* IrNa4O4 (space group I4/m, #87): DFT (r2SCAN) magnetic moment 0.04 μB per atom